Formula  Symmetry  Case  Theory  Result
HfZr2Pt4Ge4 (hafnium zirconium platinum germanide)  Immm  -  PET-OMat-S (machine-learned potential)  bulk modulus K 164 GPa
CsHBr2  I4/mcm  [110]–[001] shear strain: +0.75%  DD-r²SCANH  theoretical Eg 7.34 eV
Co2Cu2Ni3  R3m  -  PBEsol  volume 10.6 A^3/atom
CClN  P4/nmm  -  HSE06+D3  density ρ 1.517 g/cm³; average nearest-neighbor distance 1.306 angstrom; unit cell dimension a 4.861 angstrom; c 5.694 angstrom; average distance from the Cl site to its first coordination shell 1.604 angstrom